vdW-DF-cx run on CdGaMn2Ni4 in R-3m, #166, using the Mn2Ni4InGa cell parameters finished: total magnetic moment per atom = 1.04 μB/atom
r2SCAN run on Ni4O8SiTi in F-43m, #216 finished: total magnetic moment per atom = 0.57 μB/atom
PBE run on Cs2I6MnNi in P-3m1, #164, uniaxial [1-100] strain of -1.2% finished: total magnetic moment per atom = 0.30 μB/atom
PBE+D3(BJ) run on WVS3Se in P3m1, +1% uniaxial strain along [11-20] finished: total magnetic moment per atom = 0.14 μB/atom
PBE+D3(BJ) run on W3ReS5Se3 in P3m1 finished: total magnetic moment per atom = 0.05 μB/atom
PBE run on Fe2Co3Pd3 in Pmmm finished: total magnetic moment per atom = 1.51 μB/atom
RPBE run on CoOPbS in Cmcm, #63 finished: total magnetic moment per atom = 0.75 μB/atom
WC run on B2Co2FeNi in Fmm2, #42 finished: total magnetic moment per atom = 0.69 μB/atom